When substitutional gallium on the aluminum site (site 1 of 3) in rhombohedral Al6 Co1 (R-3m) (site fraction 1/24) is calculated with DFT (LDA), the lattice constant a is 2.792 angstrom, the unit cell dimension c is 45.51 angstrom, the mean distance between the dopant and its 3 nearest neighbours is 2.411 angstrom and the atomic volume change ΔΩ/Ω_0 is -0.069 %. When Mn substituting for Co in CoPtSi2 (Pmc21) (1 in 8) is calculated with DFT-PBE, the lattice constant a is 3.366 angstrom, the b-axis lattice constant is 6.004 angstrom, the unit cell dimension c is 5.349 angstrom, the mean distance between the dopant and its 10 nearest neighbours is 2.545 angstrom and the atomic volume change ΔΩ/Ω_0 is 0.260 %. We ran DFT-PBEsol on substitutional platinum on the nickel site in B2 NiMn (Pm-3m) (with 12.5% platinum) and found that its lattice constant a is 2.901 angstrom, its mean distance between the dopant and its 8 nearest neighbours is 2.565 angstrom and its atomic volume change ΔΩ/Ω_0 is 3.259 %. We ran DFT-PBE on substitutional zinc on the aluminum site (site 2 of 5) in orthorhombic Al7 Co1 Ti4 (Pmmm) (with 14.3% zinc) (remark: not the ground state) and found that its lattice constant a is 3.865 angstrom, its b-axis lattice constant is 3.988 angstrom, its unit cell dimension c is 11.92 angstrom, its mean distance between the dopant and its 12 nearest neighbours is 2.805 angstrom and its atomic volume change ΔΩ/Ω_0 is -0.698 %. We ran r2SCAN+rVV10 on trigonal Mo1 S1 Te3 W1 (P3m1) and found that its lattice constant a is 3.444 angstrom and its unit cell dimension c is 13.73 angstrom. When monoclinic As4 Ni1 Pt1 (P21/c) is calculated with DFT-PBEsol, the lattice constant a is 5.847 angstrom, the b-axis lattice constant is 5.852 angstrom and the unit cell dimension c is 5.858 angstrom. When substitutional zinc on the indium site (next to 1 In and 3 S) in hexagonal ordered InSe0.5S0.5 (P-6m2) (with 25% zinc) is calculated with PBE+D3(BJ), the lattice constant a is 3.933 angstrom, the unit cell dimension c is 15.54 angstrom, the mean distance between the dopant and its 4 nearest neighbours is 2.410 angstrom and the atomic volume change ΔΩ/Ω_0 is -5.335 %. When CdHgZnTe3 (P3m1) is calculated with DFT-PBEsol, the lattice constant a is 4.489 angstrom, the unit cell dimension c is 11.01 angstrom, the ρ_calc is 6.582 g cm⁻³, the mean NN distance is 2.715 angstrom and the minimum nearest-neighbour distance is 2.621 angstrom.